{"formula": "cubic K3Sb", "sg": "Fm-3m", "case": "(110)-oriented surface, 11.6 Å film", "xc": "optB88-vdW", "remark": "doubtful: it includes the strain energy of another functional's geometry", "γ_surf [J/m^2]": 0.40}
{"formula": "CdZnTe2", "sg": "P3m1", "case": "(11-20) surface, 6.6 Å film", "xc": "GGA-PBEsol", "γ_surf [J/m^2]": 0.26}
{"formula": "YCo2Ge2", "sg": "I4/mmm", "case": "(100)-oriented surface, 5.9 Å film", "xc": "PET-OMat-S (machine-learned potential)", "γ_surf [J/m^2]": 1.70}
{"formula": "Sn2CdSeTe2", "sg": "P21/m", "case": "(010) surface, 8.8 Å film", "xc": "MACE-MPA-0 (machine-learned potential)", "γ_surf [J/m^2]": 0.11}
{"formula": "Ga2NP", "sg": "P3m1", "case": "(11-20)-oriented surface, 3.5 Å film", "xc": "MACE-MPA-0 (machine-learned potential)", "γ_surf [J/m^2]": 0.32}
{"formula": "NiPdSi2", "sg": "Pmn21", "case": "(100) surface, 5.1 Å film", "xc": "AM05", "remark": "doubtful: it includes the strain energy of another functional's geometry", "γ_surf [J/m^2]": 1.81}
{"formula": "L10 PdNi", "case": "(110)-oriented surface, 3.8 Å film", "xc": "EAM (force field)", "γ_surf [J/m^2]": 1.68}
{"formula": "Al3N2P", "sg": "Imm2", "case": "(100) surface, 5.0 Å film", "xc": "GGA-PBE", "γ_surf [J/m^2]": 1.32}
{"formula": "Ta2NbGe6", "sg": "C222", "case": "(001)-oriented surface, 6.8 Å film", "xc": "GGA-PBEsol", "remark": "doubtful: it includes the strain energy of another functional's geometry", "γ_surf [J/m^2]": 2.10}
{"formula": "Ga3PAsSb", "sg": "Cm", "case": "(010)-oriented surface, 6.1 Å film", "xc": "GGA-PBEsol", "γ_surf [J/m^2]": 0.70}
{"formula": "Heusler LiIrGa2", "case": "(110)-oriented surface, 8.5 Å film", "xc": "r²SCAN", "γ_surf [J/m^2]": 1.07}
{"formula": "Hg2SeTe", "sg": "P3m1", "case": "(11-20) surface, 6.6 Å film", "xc": "LDA", "γ_surf [J/m^2]": 0.23}
{"formula": "ordered Al0.2Sc0.8N", "sg": "I4/m", "case": "(100)-oriented surface, 10.4 Å film", "xc": "PET-OMat-S (machine-learned potential)", "γ_surf [J/m^2]": 1.60}
{"formula": "brookite TiO2", "case": "(010)-oriented surface, 13.9 Å film", "xc": "rigid-ion Morse (force field)", "γ_surf [J/m^2]": 2.01, "measured": "TiO2 (brookite, Pbca): mean surface energy 1 J/m² (calorimetry)"}
{"formula": "ZrN", "sg": "P63/mmc", "case": "(10-10) surface, 8.2 Å film", "xc": "optB86b-vdW", "remark": "doubtful: it includes the strain energy of another functional's geometry", "γ_surf [J/m^2]": 2.47}
{"formula": "TaNb2C3", "sg": "P-3m1", "case": "(10-10)-oriented surface, 10.9 Å film", "xc": "GGA-PBE", "remark": "doubtful: it includes the strain energy of another functional's geometry", "γ_surf [J/m^2]": 3.20}
{"formula": "MoFeGa", "sg": "I4mm", "case": "(100)-oriented surface, 7.1 Å film", "xc": "LDA", "remark": "doubtful: it includes the strain energy of another functional's geometry", "γ_surf [J/m^2]": 3.11}
{"formula": "hcp Li", "sg": "P63/mmc", "case": "(0001) surface, 12.7 Å film", "xc": "PET-MAD-S 1.6 (machine-learned potential)", "γ_surf [J/m^2]": 0.51}
{"formula": "InC", "sg": "P63/mmc", "case": "(0001) surface, 12.5 Å film", "xc": "WC", "γ_surf [J/m^2]": 0.48}
{"formula": "ordered CoGe0.5Si0.5", "sg": "P21", "case": "(001)-oriented surface, 9.0 Å film", "xc": "GGA-PBE", "remark": "doubtful: it includes the strain energy of another functional's geometry", "γ_surf [J/m^2]": 1.77}
{"formula": "ordered W0.5Mo0.5O2", "sg": "Cmmm", "case": "(010)-oriented surface, 14.0 Å film", "xc": "PBEsol+U", "remark": "doubtful: it includes the strain energy of another functional's geometry", "γ_surf [J/m^2]": 1.48}
{"formula": "CoNiAl2", "sg": "Pmm2", "case": "(110) surface, 6.5 Å film", "xc": "PET-OMat-S (machine-learned potential)", "γ_surf [J/m^2]": 1.30}
{"formula": "GaIn2NAs2", "sg": "I-4m2", "case": "(100)-oriented surface, 4.0 Å film", "xc": "PBE+D3(BJ)", "remark": "doubtful: it includes the strain energy of another functional's geometry", "γ_surf [J/m^2]": 0.65}
{"formula": "ordered SnSi1.5Ge0.5C2", "sg": "P3m1", "case": "(11-20)-oriented surface, 3.4 Å film", "xc": "GGA-PBE", "γ_surf [J/m^2]": 0.83}
{"formula": "LaCuOSe", "sg": "P4/nmm", "case": "(100)-oriented surface, 4.1 Å film", "xc": "SevenNet-0 (machine-learned potential)", "γ_surf [J/m^2]": 0.52}
{"formula": "BaSiN2", "sg": "Cmce", "case": "(001)-oriented surface, 3.8 Å film", "xc": "SevenNet-0 (machine-learned potential)", "γ_surf [J/m^2]": 0.91}
{"formula": "CuInO2", "sg": "P3m1", "case": "(11-20)-oriented surface, 7.0 Å film", "xc": "GGA-PBEsol", "γ_surf [J/m^2]": 0.77}
{"formula": "NiAg", "sg": "P-6m2", "case": "(11-20) surface, 4.0 Å film", "xc": "r²SCAN", "γ_surf [J/m^2]": 1.29}
{"formula": "ordered Hf0.5Zr0.5O2", "sg": "Cmmm", "case": "(010)-oriented surface, 6.9 Å film", "xc": "GGA-PBEsol", "γ_surf [J/m^2]": 0.91}
{"formula": "alpha-quartz SiO2", "sg": "P3221", "case": "(0001)-oriented surface, 14.7 Å film", "xc": "PBE+D3", "remark": "doubtful: it includes the strain energy of another functional's geometry", "γ_surf [J/m^2]": 2.31, "measured": "SiO2 (quartz, P3121): mean surface energy 0.78 J/m² (powder)"}
{"formula": "LiAgSe", "sg": "P21", "case": "(100) surface, 12.3 Å film", "xc": "PET-OMat-S (machine-learned potential)", "γ_surf [J/m^2]": 0.23}
{"formula": "CuO", "sg": "P42/mmc", "case": "(101)-oriented surface, 5.1 Å film", "xc": "PW91", "remark": "doubtful: it includes the strain energy of another functional's geometry", "γ_surf [J/m^2]": 0.71}